DFT results

The reaction Ru(EtCp)* + H2 → RuH* + EtCpH on amorphous HfO₂ with 6.7 OH per nm² after the reaction O-H* + Ru(EtCp)(dmpd) → O-Ru(EtCp)* + Hdmpd (lateral cell area: 1.19 nm²) was studied in rev-vdW-DF2//r²SCAN+rVV10 (remark: not checked against measurements; one patch of a glass that a learned potential made; the reference surface relaxed to a lower form), where its ΔE, separated reactants → separated products equals 2.89 eV and its annealed-surface reaction energy, separated reactants to separated products equals 2.48 eV. The reaction [C4H9S]* + Si(OH)(OtBu)3 → OH* + [C4H9S]Si(OtBu)3 (Si(OH)(OtBu)3 = tris(tert-butoxy)(hydroxy)silane) at a full inhibitor layer of butanethiol (bound by BuSH → C4H9S* + ½ H2; 6.1 per nm²) on bare copper(111) (in-plane cell area 1.48 nm², pressure of the gas 10 Pa) was studied in transition-state theory on rev-vdW-DF2//r²SCAN+rVV10 (remark: not checked against measurements; a surface atom is drawn up, over an unknown barrier; an inhibitor lifts off the surface, over an unknown barrier; from a constrained structure, not a true saddle; with estimated vibrations), where its log10 of the rate constant from the adsorbed state in s⁻¹ at 250 °C equals -28.4. Within optB88-vdW//r²SCAN+rVV10, a full inhibitor layer of phenol (bound by phenol → C6H5O* + ½ H2) on clean TiN(100) surface (supercell area 1.78 nm², surface density 5.6 molecules per nm²) (remark: r2SCAN+rVV10 missed its lab check on layers' densities and losses; its electronic state is in doubt) is found to have a mean reaction energy per molecule of -1.65 eV. Within optB88-vdW//r²SCAN+rVV10, HfCl4 adsorbed on a full inhibitor layer of bis(dimethylamino)dimethylsilane (bound by SiMe2(NMe2)2 + H* → SiC4H12N* + C2H7N; 2.0 per nm²), less one molecule per cell, on OH-terminated a-MoO₃ (4.1 OH/nm²) as a model for molybdenum native oxide (lateral cell area: 1.46 nm²) (remark: not checked against measurements; one patch of a glass that a learned potential made) is found to have an adsorption energy for molecular (undissociated) adsorption, negative if favorable of -1.27 eV. Within transition-state theory on ωB97M-V//r²SCAN+rVV10, bis(cyclopentadienyl)dihydridomolybdenum adsorbed on a full inhibitor layer of acetic acid (bound by AcOH + NH2* → C2H3O2* + NH3; 4.3 per nm²), less one molecule per cell, on amorphous Si₃N₄, surface groups: 4.3 NH₂/nm² + 4.3 NH/nm² (in-plane cell area 1.16 nm², pressure of the gas 10 Pa) (remark: not checked against measurements; one patch of a glass that a learned potential made; the slab has a lower form; with estimated vibrations) is found to have a log10 θ_eq of the intact molecule at 250 °C, neglecting reactions of -4.2. H2 adsorbed on amorphous Ta2O5 with 4.7 OH per nm², carrying the product of O-H* + MoOCl4 → O-MoOCl3* + HCl (1.27 nm² cell) was studied in transition-state theory on ωB97M-V//r²SCAN+rVV10 (remark: not checked against measurements; one patch of a glass that a learned potential made; the precursor's own reaction is doubtful; the slab has a lower form), where its lg(k_des/s⁻¹), molecular desorption, T = 150 °C equals 12.9, its lg(k_des/s⁻¹), molecular desorption, T = 250 °C equals 12.9, its lg(k_des/s⁻¹), molecular desorption, T = 350 °C equals 12.9 and its lg(k_des/s⁻¹), molecular desorption, T = 450 °C equals 12.9. The reaction Hf(NEtMe)4 → Hf(NEtMe)3* + NEtMe* (Hf(NEtMe)4 = tetrakis(ethylmethylamido)hafnium) on H-covered Ru(0001) (1 ML, fcc sites) (in-plane cell area 1.01 nm², pressure of the gas 10 Pa) was studied in transition-state theory on optB88-vdW//r²SCAN+rVV10 (remark: r2SCAN+rVV10 missed its lab check on sticking probabilities; a lower path may exist; another reaction may be faster; crowded by its periodic images; the product can fall back, so it assumes a further step that takes 1 s; with estimated vibrations), where its base-10 logarithm of the per-site net rate in s⁻¹ at 150 °C, assuming no competing reactions equals -8.1, its base-10 logarithm of the per-site net rate in s⁻¹ at 250 °C, assuming no competing reactions equals -9.0, its base-10 logarithm of the per-site net rate in s⁻¹ at 350 °C, assuming no competing reactions equals -10.2 and its base-10 logarithm of the per-site net rate in s⁻¹ at 450 °C, assuming no competing reactions equals -11.0. Tricarbonyl(trimethylenemethane)ruthenium adsorbed on a full inhibitor layer of aniline (bound by aniline + OH* → C6H6N* + H2O; 3.6 per nm²) on wurtzite CoO(0001) with 5.7 bridging OH per nm² (a model of cobalt's native oxide) (1.40 nm² cell) was studied in r²SCAN+rVV10, where its shortest adsorbate–surface O–H distance (O of the adsorbate, H of the surface) equals 2.19 Å, its Ru height of the precursor above the pristine layer's top heavy atom equals 1.4 Å and its Bader charge of the adsorbate equals -0.03 e. Within r²SCAN+rVV10, tricarbonyl(cycloheptatriene)molybdenum adsorbed on bare cobalt(0001) (lateral cell area: 0.84 nm²) is found to have an adsorption energy for molecular (undissociated) adsorption, negative if favorable of -2.88 eV. The reaction O-[C5H10F3Si]* + MoCl5 → O-MoCl4* + [C5H10F3Si]Cl at a full inhibitor layer of (dimethylamino)dimethyl(3,3,3-trifluoropropyl)silane (bound by SiMe2(C2H4CF3)(NMe2) + H* → SiC5H10F3* + C2H7N; 1.8 per nm²) on amorphous Al₂O₃ surface with an OH density of 7.2 nm⁻² (lateral cell area: 1.11 nm²) was studied in HSE06-D3(BJ)//r²SCAN+rVV10 (remark: not checked against measurements; a higher saddle may lie on the way; an unconfirmed saddle; one patch of a glass that a learned potential made; other bonds change too; the slab has a lower form), where its E_TS relative to the separated reactants equals 0.34 eV and its activation barrier relative to the adsorbed state equals 1.23 eV. The reaction MoOCl4 → MoOCl3* + Cl* (opening one of the surface's Si-Si bonds) on Si(100)-(2×1) with two H per dimer, one on each dimer atom (in-plane cell area 1.18 nm², pressure of the gas 10 Pa) was studied in transition-state theory on HSE06-D3(BJ)//r²SCAN+rVV10 (remark: r2SCAN+rVV10 missed its lab check on sticking probabilities; a higher saddle may lie on the way; a spin crossing wasn't calculated; an electron probably moves on adsorption; an unconfirmed saddle; from a constrained structure, not a true saddle; its electronic state is in doubt; the path was followed in a higher electronic state), where its log10 of the rate constant from the adsorbed state in s⁻¹ at 250 °C equals 6.3. Within transition-state theory on HSE06-D3(BJ)//r²SCAN+rVV10, the reaction Ge-H* + SiHCl3 → Ge-SiHCl2* + HCl on Ge(100)-(2×1) with two H per dimer, one on each dimer atom (in-plane cell area 1.28 nm², pressure of the gas 10 Pa) (remark: r2SCAN+rVV10 missed its lab check on sticking probabilities; with estimated vibrations) is found to have a base-10 logarithm of the per-site net rate in s⁻¹ at 150 °C, assuming no competing reactions of -14.8, a base-10 logarithm of the per-site net rate in s⁻¹ at 250 °C, assuming no competing reactions of -11.9, a base-10 logarithm of the per-site net rate in s⁻¹ at 350 °C, assuming no competing reactions of -9.9 and a base-10 logarithm of the per-site net rate in s⁻¹ at 450 °C, assuming no competing reactions of -8.4.